Simulation summary

When a substitutional aluminum impurity complexed with a fluorine interstitial defect in α-Ge (at the measured lattice, charge 0, C1 but nearly Cs symmetry, local vibrational mode: the 2nd highest of 4, an asymmetric Ge-Al-Ge stretch) is calculated with r2SCAN meta-GGA (remark: the cell may be too small), the fraction of the mode's kinetic energy localized on the defect's Al atom is 0.71, the largest single-atom fractional contribution to the mode kinetic energy among the 3 Ge neighbors 2.41 Å away from the Al of the defect is 0.10, the fraction of the mode's kinetic energy localized on the defect's F atom is 0.07, the kinetic energy fraction of the mode localized on the 2nd largest contributor of the 3 Ge neighbors at 2.41 Å from the defect Al is 0.04, the fraction of the mode's kinetic energy on a Ge atom 2.41 Å from the defect's Al atom (3rd largest fraction among 3 such atoms) is 0.04 and the fraction of the mode's kinetic energy on a Ge atom 1.91 Å from the defect's F atom is 0.03.
When an O atom (neighbours Ga at 1.86 Å (which has 4 O), In at 2.12 Å (6 O), In at 2.30 Å (6 O), Zn at 2.39 Å (5 O)) in amorphous In-Ga-Zn oxide (In:Ga:Zn = 2:3:1) (defect-free, quenched sample 4) is calculated with r2SCAN meta-GGA (remark: not checked against measurements; a learned potential made the glass), the ΔE_B(O 1s, initial state) with respect to the pristine-film O average is -0.48 eV.
When one impact of a neutral 25 eV He atom on bare W(100) slab (at normal incidence, lateral offsets 1.21 Å and 1.58 Å from two W atoms at the top, surface at 0 K) is calculated with r2SCAN meta-GGA (remark: not checked against measurements; the slab is thin for this impact; one trajectory, not a mean), the net energy change after the He impact: relaxed slab with the He plus whatever left it at rest, minus pristine slab plus free He is 5.82 eV.
When lanthanum and tantalum co-doped HfO2, antipolar orthorhombic phase (Pbca), at 6.25% and 6.25% of cation sites, respectively (+2% biaxial strain relative to the polar phase's (001) plane, lowest-energy orientation for this phase, one Hf28La2Ta2O64 SQS cell) is calculated with r2SCAN meta-GGA (remark: not checked against measurements), the calculated band gap E_g (counting any defect levels) is 4.0 eV.
When a random distribution of Zr on the Si sublattice of NiSi (#62) (Si-site fraction 24%, overall site fraction 12.0/100) is calculated with r²SCAN on PBEsol geometries (remark: the lattice partly rebuilt itself on relaxing; a cell changed shape, which a film might not allow; not fully relaxed), the DOS at E_F is 0.42 states/(eV atom).
When a single magnesium adatom on the fluorine-terminated (111) surface of silicon (one fluorine atom per top-layer atom) is calculated with DFT (PBEsol) (remark: the same calculation in r2SCAN+rVV10 missed its lab check on metal adatoms; an idealized termination), the E_ad, free-atom reference (negative for exothermic adsorption) is -1.119 eV.
When the band of the O-H stretch of weakly hydrogen-bonded OH bonded to Si (the higher in wavenumber of 2 such; 3 modes per cell) at the reacting site before the step O-HfCl3* + Me2NNH2 → O-HfCl2(NHNMe2)* + HCl (earlier: HfCl4 binds at O-H and loses Cl as HCl) on α-cristobalite SiO2(101) with 4.9 single silanols per nm² (1.6 nm² cell) is calculated with rev-vdW-DF2, the average length of the bonds undergoing the stretching vibration is 0.975 angstrom.
When one CO molecule in vitreous GeSe2 (lowest-energy solute site in one amorphous cell, centred 3.29 Å from the nearest atom of the solute-free host, minimum solute–host separation r(C–Se) = 3.41 Å) is calculated with rev-vdW-DF2 on r²SCAN+rVV10 geometries (remark: not checked against measurements; a learned potential made the glass), the ΔE_sol (free gas → dissolved state, negative if exothermic) is -0.25 eV.
We ran harmonic transition-state theory on rev-vdW-DF2 on the reaction Ru(Me-amd)2(CO)2* → Ru(CH3NC(CH3)NCH2)(Me-amd)(CO)2* + H* on Al-terminated RuAl(100) (Me-amd: N,N'-dimethylacetamidinate) (remark: this method missed its lab check on barriers) and found that its log10 of the reaction probability per gas-surface collision at 300 °C is -2.7.
When a boron phosphide layer on WSSe (S bottom, W middle, Se top) in AbA Ac stacking (stacking sequence read from the bottom up, capital letters denote anions, lattice-matched by strain) is calculated with r²SCAN+rVV10 (remark: not checked against measurements), the ΔE w.r.t. AbA Ba stacking is 27.48 meV per unit cell, the spacing of the atomic planes bounding the van der Waals gap is 3.881 angstrom and the potential step (top vacuum minus bottom vacuum) is 766.3 mV.
When tin incorporated on the indium sublattice complexed with a vacant phosphorus site in zinc-blende InP (+1 charge state, S = 1/2, symmetry close to Cs) is calculated with r²SCAN on HSE06 geometries (remark: this charge is never the stable one), the spin population summed over all In atoms is 0.48 electrons, the spin population summed over all P atoms is 0.41 electrons and the spin population summed over all Sn atoms is 0.11 electrons.
When gaseous AsMe2(OSiMe3)⁻ (doublet, in loosely held pieces, anion of: dimethyl(trimethylsiloxy)arsine) is calculated with ωB97X-D3(BJ) (remark: the ion is at best metastable), the minimum internuclear distance r_min(As–C) is 1.963 angstrom and the internuclear separation R(As–O) is 2.603 angstrom.